crystal & space group & method & remark & enthalpy of formation [eV per atom] \\
\hline
ordered In$_{1.5}$Ga$_{0.5}$NSb & C2/m & PET-OMat-S (machine-learned potential) & - & 0.40 \\
RhPt$_2$Al$_2$ & P$\bar{3}$m1 & r²SCAN+SOC & - & -0.92 \\
ordered Mg$_{0.5}$Hg$_{0.5}$SiP$_2$ & I$\bar{4}$ & DFT (LDA) & doubtful: it includes the strain energy of another functional's geometry & -0.28 \\
Lu$_3$Si$_2$N$_3$O$_4$ & I$\bar{4}$m2 & r²SCAN+D3(BJ)-ATM & doubtful: it includes the strain energy of another functional's geometry & -2.48 \\
CaInN & P4/nmm & MS-B86bl & - & -0.45 \\
TaIrPtAl & R3m & DFT-HSE06 & doubtful: it relaxed to a cell whose proportions differ from the given one's by over 8% & -0.77 \\
ordered HgAs$_{1.25}$P$_{0.75}$ & P1 & DFT-r2SCAN & - & 0.04 \\
ordered WSe$_{1.25}$S$_{0.25}$Te$_{0.5}$ & P1 & HSE06+D3(BJ) & - & -0.53 \\
CaLaCu$_2$As$_2$ & P$\bar{3}$m1 & SevenNet-0 (machine-learned potential) & - & -0.92 \\
NbRuNiCu & Pmmm & DFT-PBEsol & - & -0.17 \\
Cu$_3$TaS$_3$Te & R3m & TM & - & -0.49 \\
Mg2Hg3Zn3Te8 & P3m1 & DFT-PBEsol & - & -0.38 \\
FrPbF$_3$ & R3c & PET-MAD-S 1.6 (machine-learned potential) & doubtful & -2.74 \\
KNbTe$_2$ & P$\bar{6}$m2 & PET-OMat-S (machine-learned potential) & - & -0.65 \\
FeNi$_2$Se$_4$ & C2/m & DFT-PBEsol & doubtful: it relaxed to a cell whose proportions differ from the given one's by over 8% & -0.32 \\
ordered Al$_{0.5}$In$_{1.5}$S$_3$ & Cm & WC & doubtful: it includes the strain energy of another functional's geometry & -0.66 \\